First-principles data

At the r²SCAN+rVV10 level, BaRbAsS4 (P21/m) shows an elastic constant (C44) of 11.7 GPa, an elastic constant (C55) of 12.0 GPa, an elastic constant (C66) of 8.3 GPa, an elastic constant (C15) of -10.4 GPa, an elastic constant (C25) of 0.2 GPa and an elastic constant (C35) of -0.9 GPa.